First-principles data

We ran r²SCAN on Zr2NiP2 (P63/mmc) and found that its Zr 4d partial density of states at the Fermi level per eV per Zr atom is 0.28, its Ni 3d partial density of states at the Fermi level per eV per Ni atom is 0.092 and its P 3p partial density of states at the Fermi level per eV per P atom is 0.027.

We ran r²SCAN on Er2Al3Ge4 (#64) and found that its Er 5d partial density of states at the Fermi level per eV per Er atom is 0.34, its Al 3p partial density of states at the Fermi level per eV per Al atom is 0.11, its Ge 4s partial density of states at the Fermi level per eV per Ge atom is 0.034 and its Ge 4p partial density of states at the Fermi level per eV per Ge atom is 0.14.

We ran r²SCAN on Ba2CuSbO6 (#139) and found that its Ba 5d partial density of states at the Fermi level per eV per Ba atom is 0.002, its Cu 3d partial density of states at the Fermi level per eV per Cu atom is 0.11, its Sb 5s partial density of states at the Fermi level per eV per Sb atom is 0.012, its Sb 5p partial density of states at the Fermi level per eV per Sb atom is 0.002 and its O 2p partial density of states at the Fermi level per eV per O atom is 0.094.

We ran r²SCAN on Ti2Fe2IrPdAl2 (P-4m2) and found that its Ti 3d partial density of states at the Fermi level per eV per Ti atom is 0.30, its Fe 3d partial density of states at the Fermi level per eV per Fe atom is 0.59, its Ir 5d partial density of states at the Fermi level per eV per Ir atom is 0.25, its Pd 4d partial density of states at the Fermi level per eV per Pd atom is 0.14 and its Al 3p partial density of states at the Fermi level per eV per Al atom is 0.15.